First-principles data

4H-SiC (space group P63mc), B on Si's site next to B on Si's site, 4H polytype, charge 0, on the Si site with 4 C at 1.89 to 1.90 Å, atom: B with 3 C at 1.63 to 1.64 Å, part of the defect
functional: r2SCAN ΔSCF
remark: such values missed their lab check, which had only other elements
B 1s core-level binding energy shift relative to substitutional B on the Si site in charge state -1: 0.87 eV
initial-state contribution to the B 1s core-level shift relative to substitutional B on the Si site in charge state -1: 0.88 eV
final-state component of the B 1s CLS (vs. B_Si with q = -1): -0.01 eV